Computed values

We ran ωB97M-V//PBE0-D3(BJ) on the gas-phase reaction Hf(tBu)(NMe2)3 → Hf(NMe2)3 + tBu (remark: not checked against measurements) and found that its bond dissociation enthalpy, ΔH_298 is 288.3 kJ/mol, its reaction Gibbs free energy at 298 K and 1 bar is 227 kJ/mol, its reaction Gibbs free energy at 500 K and 1 bar is 184 kJ/mol and its reaction Gibbs free energy at 700 K and 1 bar is 143 kJ/mol.
When the gas-phase reaction HfCl3I → HfCl2I + Cl is calculated with r²SCAN-D4//PBE0-D3(BJ) (remark: not checked against measurements), the bond dissociation enthalpy, ΔH_298 is 505.1 kJ/mol.
When the gas-phase reaction SbCl3(NHMe2) → SbCl3 + HNMe2 is calculated with CCSD(T)//PBE0-D3(BJ) (remark: not checked against measurements), the bond dissociation enthalpy, ΔH_298 is 58.8 kJ/mol.
When the gas-phase reaction In(dmap)3 → In(dmap)2 + dmap (dmap: 1-dimethylamino-2-propoxo) is calculated with PBE0-D3(BJ) (remark: not checked against measurements), the bond dissociation enthalpy, ΔH_298 is 318.8 kJ/mol and the reaction entropy change at 298 K, 1 bar is 228 J/(mol K).